{"formula": "Sr3Ga2O6(101)", "sg": "I4/mmm", "case": "3.8 Å thick film", "xc": "SevenNet-l3i5 (machine-learned potential)", "specific surface energy [J m⁻²]": 0.73}
{"formula": "SrZnGa3", "sg": "Fmm2", "xc": "r²SCAN", "unit cell dimension a [Å]": 6.147, "b-axis lattice constant [Å]": 6.126, "c-axis lattice parameter [Å]": 10.88, "D_calc [g cm⁻³]": 5.870, "mean nearest-neighbor separation [Å]": 2.705, "average nearest-neighbor distance for gallium atoms [Å]": 2.568}
{"formula": "Sb2SSeTe", "sg": "Cm", "case": "sheet, 1 layer", "xc": "LDA", "remark": "doubtful", "ionization potential (IP) [eV]": 5.54}
{"formula": "RbNaMgCdBi2", "sg": "Pmm2", "xc": "GAM", "shear modulus (VRH average) [GPa]": 5.80, "Hill-averaged Young's modulus [GPa]": 15.30, "ν_VRH": 0.319, "longitudinal sound velocity v_l (polycrystalline) [km s⁻¹]": 2.114, "v_t (polycrystal) [km s⁻¹]": 1.091, "θ_D^el [K]": 108.5}